Computed values

## Co12 Cu3 Pd1 (P-6m2, hexagonal)
GGA-PBEsol results
magnetic moment per atom: 1.2 μ_B/atom